[rev-vdW-DF2] Rh(acac)(CO)2 adsorbed on Rh(211) precovered with 11.2 B per nm², 1.78 nm² cell, acac: acetylacetonate (remark: the surface itself rearranges): longest intra-adsorbate Rh-C bond length = 2.10 Å